Computed values

formula; symmetry; method; mean Ti Bader volume [Å³]; mean V Bader volume [Å³]; mean Au Bader volume [Å³]; mean N Bader volume [Å³]
AuV2TiN; #123; DFT (r2SCAN); 9.4; 10.4; 25.3; 10.3